Computed values

ordered Sc0.125Al0.875N [Cm], Er_Al center, ordered-alloy cell, site 2a, N coordination number 4, mean interatomic distance to these N atoms 1.91 Å; DFT (r2SCAN) (remark: this charge state isn't settled); r_min(Er–N), charge state q = +1 2.14 Å; off-center distance of the Er dopant, charge state +1 0.14 Å